[HSE06+SOC] interface of Si0.09375Ge0.90625 with MgS, (110) orientation, at the in-plane lattice constant of Hg0.25Mg0.75S: VBO (first layer − the second layer) = 3.276 eV, calculated band gap of the first layer = 0.539 eV, calculated band gap of the second layer = 4.404 eV
[a dielectric-dependent hybrid+SOC] interface of β-Al0.75Ga1.25O3 with β-AlGaO3, (010) orientation, at the in-plane lattice constant of β-AlGaO3 (remark: this method failed a lab check: barrier for holes): VBO (first layer − the second layer) = 0.022 eV
[a dielectric-dependent hybrid+SOC] interface of KTa0.25Nb0.75O3 with NaTaO3, (001) orientation, at the in-plane lattice constant of KTa0.25Nb0.75O3: VBO (first layer − the second layer) = 0.090 eV, calculated band gap of the first layer = 3.019 eV, calculated band gap of the second layer = 4.054 eV
[HSE06+SOC] interface of Ge with Hg0.25Zn0.75S0.5Se0.5, (110) orientation, at the in-plane lattice constant of GaAs: VBO (first layer − the second layer) = 1.408 eV, calculated band gap of the first layer = 0.711 eV, calculated band gap of the second layer = 1.845 eV